formula; space group; functional; lattice parameter along the a axis [angstrom]; ρ_calc [g/cm³]; avg. NN distance rNN [angstrom]
Hf4B3C; Pm-3m; r2SCAN; 4.771; 11.59; 2.386